Simulation summary

formula & space group & case & method & remark & result \\
\hline
MgNb2Ir3 & P4/mmm & (101) surface, 11.3 Å film & r²SCAN & - & near-Fermi-level density of states (DOS, window half-width ≈ 0.2 eV) 0.623 states/eV per atom \\
GaSiZr₄ & - & (101)-cut slab, about 8 Å thick (on the ordered crystal's own axes), with Sn for the outermost Ga & PBEsol & - & near-Fermi-level density of states (DOS, window half-width ≈ 0.2 eV) 0.894 states/eV per atom \\
Ba₂InMg₆ & C2/m & - & r²SCAN & doubtful & near-Fermi-level density of states (DOS, window half-width ≈ 0.2 eV) 0.536 states/eV per atom \\
Al₃Mn₄ & I4/mmm & - & r²SCAN & - & near-Fermi-level density of states (DOS, window half-width ≈ 0.2 eV) 0.774 states/eV per atom; G_VRH 127.1 GPa; isotropic Young's modulus in the Voigt–Reuss–Hill (VRH) scheme 313.1 GPa; elastic stiffness constant C11 317.0 GPa; elastic stiffness constant C12 141.7 GPa; elastic stiffness constant C13 147.9 GPa \\
FeIr₂Pd (112̄0) surface & R3m & 8.1 Å film & r²SCAN & - & near-Fermi-level density of states (DOS, window half-width ≈ 0.2 eV) 0.905 states/eV per atom; spin polarization around the Fermi energy 20.83 %; maximum local spin moment 3.266 Bohr magnetons \\
AgAl₄Ge₂Y & R3̄m & - & PBEsol & - & near-Fermi-level density of states (DOS, window half-width ≈ 0.2 eV) 0.208 states/eV per atom \\
Al₃Ga₂IrSc₃ & - & (101̄0)-cut slab, about 12 Å thick (on the ordered crystal's own axes), with In for the outermost Ga & HSE06 & - & near-Fermi-level density of states (DOS, window half-width ≈ 0.2 eV) 0.507 states/eV per atom \\
Al₅CoCu₄ & C2/m & - & SG4 & - & near-Fermi-level density of states (DOS, window half-width ≈ 0.2 eV) 0.334 states/eV per atom \\
CoFe₂Pd₃ (1 1 0) surface & P4/mmm & 3.7 Å film & HSE06 & doubtful: the cells may be in different spin or electronic states, so their differences needn't come from the stated change & near-Fermi-level density of states (DOS, window half-width ≈ 0.2 eV) 0.329 states/eV per atom; spin polarization around the Fermi energy -34.08 %; maximum local spin moment 3.542 Bohr magnetons \\
AgBi₂Pt & P3̄m1 & - & optB88-vdW & - & near-Fermi-level density of states (DOS, window half-width ≈ 0.2 eV) 0.365 states/eV per atom; mean magnitude of the group velocity on the Fermi surface 7.335 10⁵ m/s \\
Au₂BaCa & P4/mmm & - & AM05 & - & near-Fermi-level density of states (DOS, window half-width ≈ 0.2 eV) 0.662 states/eV per atom; mean magnitude of the group velocity on the Fermi surface 5.209 10⁵ m/s \\
Hf₃Pd₅ (1 1 0) surface & P4/mmm & 12.0 Å film & PBEsol & - & near-Fermi-level density of states (DOS, window half-width ≈ 0.2 eV) 0.573 states/eV per atom \\
Co₂CuPt₂ (0 1 0) surface & Imm2 & 5.4 Å film & HSE06 & - & near-Fermi-level density of states (DOS, window half-width ≈ 0.2 eV) 0.296 states/eV per atom; spin polarization around the Fermi energy 1.11 %; maximum local spin moment 2.380 Bohr magnetons \\
BaCa & P4/nmm & - & LDA & - & near-Fermi-level density of states (DOS, window half-width ≈ 0.2 eV) 1.252 states/eV per atom; mean magnitude of the group velocity on the Fermi surface 2.076 10⁵ m/s \\
Ru3Co2Cu & Amm2 & - & LDA & - & near-Fermi-level density of states (DOS, window half-width ≈ 0.2 eV) 1.233 states/eV per atom; spin polarization around the Fermi energy 1.58 %; maximum local spin moment 1.025 Bohr magnetons \\
Ir₃Zn & I4/mmm & - & r2SCAN+D3(BJ) & - & near-Fermi-level density of states (DOS, window half-width ≈ 0.2 eV) 0.512 states/eV per atom; mean magnitude of the group velocity on the Fermi surface 4.989 10⁵ m/s \\
Al₂CaZn₄ (1 0 1) surface & I4/mmm & 4.1 Å film & optB88-vdW & - & near-Fermi-level density of states (DOS, window half-width ≈ 0.2 eV) 0.558 states/eV per atom \\
A15 W & - & - & HSE03 & doubtful & near-Fermi-level density of states (DOS, window half-width ≈ 0.2 eV) 0.257 states/eV per atom \\
Ba₄Ca₅Sr₄ (1 0 0) surface & I4/m & 7.4 Å film & r2SCAN+D3(BJ) & - & near-Fermi-level density of states (DOS, window half-width ≈ 0.2 eV) 1.406 states/eV per atom \\
In₃Se₄ (1 1 0) surface & C2/m & 3.8 Å film & SCAN+rVV10 & doubtful: a missing or small moment may come from starting with too little spin, or none & near-Fermi-level density of states (DOS, window half-width ≈ 0.2 eV) 0.796 states/eV per atom \\
AgPRuSr (1 0 0) surface & P4/nmm & 7.9 Å film & LDA & - & near-Fermi-level density of states (DOS, window half-width ≈ 0.2 eV) 0.663 states/eV per atom \\
MoTa (1 0 0) surface & P4/nmm & 4.8 Å film & PBEsol & doubtful & near-Fermi-level density of states (DOS, window half-width ≈ 0.2 eV) 1.198 states/eV per atom \\
Au₆In₃Sb₂ (0 0 1) surface & P2₁/c & 4.9 Å film & PBEsol & doubtful: the cells may differ in a second way, such as a distortion that only some of them made, so their differences needn't come from the stated change & near-Fermi-level density of states (DOS, window half-width ≈ 0.2 eV) 0.294 states/eV per atom \\
Ag₂Al₂Sr (1 0 0) surface & I4/mmm & 4.3 Å film & r²SCAN & doubtful & near-Fermi-level density of states (DOS, window half-width ≈ 0.2 eV) 0.683 states/eV per atom \\
As₂Te₂TiZr (1 0 0) surface & Imm2 & 5.4 Å film & LDA & - & near-Fermi-level density of states (DOS, window half-width ≈ 0.2 eV) 0.619 states/eV per atom \\
RuV₅W₄ & - & (101)-cut slab, about 9 Å thick ({510} on the underlying cubic axes), with Nb for the outermost V & PBEsol & - & near-Fermi-level density of states (DOS, window half-width ≈ 0.2 eV) 0.951 states/eV per atom \\
AlCu₄Zn & C2/m & - & r²SCAN & - & near-Fermi-level density of states (DOS, window half-width ≈ 0.2 eV) 0.255 states/eV per atom \\
WMoAl2 & P4mm & (110) surface, 9.1 Å film & HSE06 & - & near-Fermi-level density of states (DOS, window half-width ≈ 0.2 eV) 0.318 states/eV per atom \\
PdNi4S8 & F-43m & (001) surface, 14.2 Å film & WC & - & near-Fermi-level density of states (DOS, window half-width ≈ 0.2 eV) 0.540 states/eV per atom \\
Ge₂Ni₂Sm (1 0 0) surface & I4/mmm & 4.1 Å film & HSE12 & - & near-Fermi-level density of states (DOS, window half-width ≈ 0.2 eV) 0.215 states/eV per atom; spin polarization around the Fermi energy 38.74 % \\
Hf₅Zn (1 1 0) surface & P4/mmm & 8.9 Å film & LDA & - & near-Fermi-level density of states (DOS, window half-width ≈ 0.2 eV) 1.327 states/eV per atom \\
Ti4MnRh3 & P4/mmm & - & HSE06 & - & near-Fermi-level density of states (DOS, window half-width ≈ 0.2 eV) 0.588 states/eV per atom \\